Calculated properties

crystal  space group  method  result
LaTaNbRu2  I-4m2  DFT-r2SCAN  resistivity times mean free path along worst axis 19.3 ×10⁻¹⁶ Ω m²
AlNiY₂O₆  No. 14  r2SCAN+U  field gradient Vzz (Al) -2.60 ×10²¹ V/m²; field gradient's asymmetry (Al) 0.78; quadrupole coupling size (Al) 9.22 MHz; highest NQR line (Al) 2.53 MHz